r2SCAN predicts that Au2CaSi2 (space group I4/mmm) has an Eliashberg coupling constant λ of 0.38, a proportion of the total e-ph coupling strength λ carried by the three lowest-lying branches of 32 %, a superconducting transition temperature of 0.13 K, a Tc^aniso of 0.20 K, a superconducting transition temperature from the McMillan formula of 0.17 K and a superconducting transition temperature from the Allen–Dynes formula of 0.17 K.